Simulation summary

We ran r²SCAN+rVV10 on a surface Al atom (bonded to 5 O; 2.4 Å below the adsorbate-free surface's top heavy atom) beside intact adsorbed AlCl3 on clean a-Al2O3 slab (coverage 0.90 per nm²) (remark: one small patch, and a learned potential made the glass; partly dissociated, with a bond stretched by over 18%; a bond of the surface opens) and found that its shortest bond length Al-O is 1.79 Å and its longest bond length Al-O is 2.14 Å.
When RhH(CO)4 + CH3SH → Rh(CH3S)(CO)4 + H2 (gas-phase protonolysis) is calculated with PBE0-D3(BJ)//ωB97X-D3(BJ) (remark: the same calculation in ωB97M-V missed its lab check on transition metals' reaction enthalpies), the reaction enthalpy at 298 K is 15.9 kJ/mol.